First-principles data

Within r2SCAN+rVV10, Fe2SBr2 (space group C2/m) is found to have a density of 4.50 g/cm³, an energy above competing phases of 19 meV/atom, a cohesive energy of 3.79 eV/atom and a states at Fermi level of 0.26 per eV per atom. The (10-14) surface of NaTi(CN2)2 (space group R-3m) was studied in r2SCAN meta-GGA, where its surface energy equals 0.39 J/m2. Within r2SCAN meta-GGA, Ti2SiO6 (space group I-4) is found to have a formation energy of -3.19 eV/atom. Within r2SCAN meta-GGA, the (010) surface of Y4Co5Ru (space group C2) is found to have a surface energy of 1.19 J/m2. a (103)-oriented Be4HgZnP4 surface (space group P-4m2, #115) was studied in r2SCAN meta-GGA (remark: perhaps lowered by a distortion), where its surface energy equals 0.55 J/m2. Within r2SCAN meta-GGA, HoFe2SiC (space group Cmcm, #63) is found to have a volume of 13.4 Å³/atom. Within r2SCAN+rVV10, Bi3Sb5Te3Se9 (space group P21/m) is found to have a density of 6.37 g/cm³ and a cohesive energy of 2.96 eV/atom. KAuO2 (space group Cmcm, #63) was studied in the RPA on two polymorphs, where its correction by the RPA to the energy above the start equals 0.0 meV per atom and its energy above the start by the RPA equals 0.0 meV per atom. Within r2SCAN+DMFT at 600 K, paramagnetic, Sr3Nb4O12 (space group Im-3, #204) is found to have a mass enhancement by DMFT of 1.14, an electronic heat capacity coefficient γ by DMFT, per formula unit of 11.4 mJ/(mol K²), a largest instantaneous local moment along one axis by DMFT of 1.40 μB, a paramagnet's largest lasting local moment along one axis by DMFT of 0.11 μB and a paramagnet's gap by DMFT of 0.0 eV. LiFeN (space group Pmn21) was studied in DFT-LDA, where its shear modulus equals 81 GPa and its Young's modulus equals 198 GPa. LaCr4N4 (space group I4/m) was studied in r2SCAN meta-GGA, where its volume equals 11.2 Å³/atom. Ba3Fe6O6(AsO3)2(AsO4)2 (space group P-1, #2) was studied in r2SCAN+U, where its volume equals 15.0 Å³/atom.